First-principles data

Ba<sub>2</sub>(BO<sub>3</sub>)Br in P-3m1, No. 164, V<sub>O</sub>, under the most favorable growth conditions for the defect | r2SCAN with HSE06 band edges (remark: further charges may be stable) | formation energy E<sub>f</sub> of the defect with charge +2 for a Fermi level at the top of the valence band: -4.53 eV | formation energy E<sub>f</sub> of the defect with charge +1 for a Fermi level at the top of the valence band: -1.91 eV | formation energy E<sub>f</sub> of the defect with charge 0 for a Fermi level at the top of the valence band: 1.37 eV
(10-1) double perovskite Sr<sub>2</sub>CaWO<sub>6</sub> surface in P2<sub>1</sub>/c, No. 14, outermost layer O, subsurface O | r2SCAN meta-GGA | occupied surface-state level above the bulk VBM: 0.43 eV | directionally averaged tensile surface stress: 0.4 N/m
andalusite (Al<sub>2</sub>SiO<sub>5</sub>), V<sub>O</sub>, on the 4g position, fractional coordinates 0.08, 0.14, 0 | r2SCAN with HSE06 band edges (remark: further charges may be stable) | E(2+/0) - E<sub>VBM</sub>: 3.39 eV | E<sub>CBM</sub> - E(2+/0): 3.43 eV
SrPdTeO6 in P312, (11-20) surface, ending in 2 O over O, from the bulk band edges | r2SCAN meta-GGA | E<sub>vac</sub> − E<sub>CBM</sub>: 5.24 eV
indium(III) phosphide, Ba<sub>In</sub> | r2SCAN+rVV10 with HSE06 band edges | E(+/0) - E<sub>VBM</sub>: 0.41 eV | donor ionization energy (+/0): 1.00 eV | acceptor ionization energy (0/−): 0.80 eV | E<sub>CBM</sub> - E(0/−): 0.61 eV
Li<sub>5</sub>TaO<sub>5</sub> in C2/m, No. 12, Tm<sub>Li</sub>, 4i position, fractional coordinates 0.29, 0, 0.15 | r2SCAN with HSE06 band edges (remark: further charges may be stable) | emission FWHM at 300 K for hole capture in charge state +1: 0.71 eV
(010) Sr<sub>2</sub>FeTaO<sub>6</sub> surface in P2<sub>1</sub>/c, No. 14, outermost layer a half layer of O, subsurface a half layer of O and Sr<sub>2</sub>FeTaO<sub>2</sub> | r2SCAN+U | calculated surface gap: 2.06 eV
bixbyite dysprosium(III) oxide, Mg<sub>Dy</sub>, Wyckoff position 8a (0, 0, 0) | r2SCAN with HSE06 band edges (remark: further charges may be stable) | PL band width W(300 K) for electron capture by the 0 state: 0.67 eV
cubic yttrium(III) oxide in Ia-3, No. 206, V<sub>Y</sub> | PBE0 (remark: the host may rearrange around v_Y(+2); the host may rearrange around v_Y(+1); a lower state of v_Y(+2) may be missing) | E(2+/+) - E<sub>VBM</sub>: 1.07 eV
Sc<sub>2</sub>VO<sub>5</sub> in P1, No. 1 | r2SCAN+U | E<sub>f</sub>: -3.40 eV per atom
tricopper silicide in Pm-3m, No. 221, neutral V<sub>Si</sub>, Si-rich conditions | r2SCAN meta-GGA | formation energy without structural relaxation: 0.88 eV | change in total magnetization: 0.0 Bohr magnetons
monoclinic hafnium dioxide, Mg<sub>Hf</sub>–In<sub>Hf</sub> center | PBE0 (remark: the host may rearrange around In_Hf–Mg_Hf(+2); the host may rearrange around In_Hf–Mg_Hf(+1)) | E(2+/+) - E<sub>VBM</sub>: 0.65 eV